Simulation summary

## Nb3Mo4 [C2/m], (110) surface plane, 9.2 Å film
DFT (PBEsol) results
remark: doubtful: it includes the strain energy of another functional's geometry
specific surface energy: 3.33 J m-2